formula	space group	functional	strongest infrared line [cm-1]	strongest infrared line's intensity [km/mol]	total infrared intensity [km/mol]	highest polar longitudinal frequency [cm-1]
BaNiTeO6	P312	r²SCAN+U	517	2517	4620	705
LaCoSeO6	P312	r²SCAN+U	502	3096	6280	743
Sr4SnO6	R-3c	r²SCAN	326	1353	6822	561
suzukiite (BaVSi2O7)	-	r²SCAN+U and HSE06	937	2102	8193	1283
AgBi(SeO4)2	I-4	r²SCAN	796	2050	8632	880
CaMoO3	P21/c	r²SCAN+U and HSE06	543	1157	6873	717
α-Ga2O3	R-3c	r²SCAN	468	1310	3616	704
spinel Dy2CdS4	-	r²SCAN+rVV10 and r²SCAN	187	1988	3060	327
CdZn3Se4	P-4m2	r²SCAN+rVV10 and r²SCAN	205	559	1347	243
Ba3Gd4O9	R3	r²SCAN and HSE06	401	3250	13324	644
BaTaSbO6	P-31c	r²SCAN	458	3161	7234	690
La3BiO3	C2/m	r²SCAN	281	2294	8084	509
Sn3Se2S2	C2/m	r²SCAN+rVV10 and r²SCAN	133	598	2497	281
BaTm2O4	Pnma	r²SCAN	257	1889	5433	584
Cu2InAlS4	I-42m	r²SCAN	414	993	2207	469
Fe2TiSi	Fm-3m	r²SCAN	314	5565	6392	443
Mg4CdSe5	P3m1	r²SCAN+rVV10 and r²SCAN	275	885	2611	338
SbB2O4F	P3_2	r²SCAN	992	1271	8017	1171
Ba3Te2S	Immm	r²SCAN+rVV10 and r²SCAN	153	303	1364	209
SrAg2SiSeS3	P1	r²SCAN	501	568	2426	536
MnI2	P-3m1	r²SCAN+U+rVV10 and HSE06	120	316	366	201
GeSi2S6	C2/c	r²SCAN	462	846	4313	587
CdSiN2	Pna2_1	r²SCAN	881	671	4530	1018
Sr3CaCoO6	R-3c	r²SCAN+U and HSE06	461	1691	6949	592
K3Lu(PO4)2	P21/m	r²SCAN	1003	1649	8671	1159
NaMg4(AsO4)3	I-42d	r²SCAN	804	1718	10450	909
ZnMnF6	R-3	r²SCAN+U and HSE06	592	1417	2820	723
Zn2NF	Pna2_1	r²SCAN	772	241	1252	809
In2Zr3OF12	R-3m	r²SCAN	434	1575	8224	674
ZnS2O7	P-1	r²SCAN	1249	1416	5863	1361
Mg2CdZn2S5	I-4m2	r²SCAN	262	835	3207	416
Ba5SrS6	C2/m	r²SCAN+rVV10 and r²SCAN	153	1202	4407	265